Simulation summary

Compound & Case & Functional & Length of the Ge–O bond to the leaving group [angstrom] & Imaginary frequency (absolute value) [1/cm] & r(Ge–O, forming) [angstrom] & ∠(forming bond, bond to LG) [°] \\
\hline
first transition state in the aqueous cleavage of the Ge-O bond of GeCl(OH)2-OGeH3 (a cluster model of GeO2) by H2O2 (keeping its O-O bond) & 3 further explicit waters, etchant at 1 mol/L, associative path; at this point: Ge-O forms and H transfer & B3LYP-D4/C-PCM & 1.794 & 535 & 2.076 & 84 \\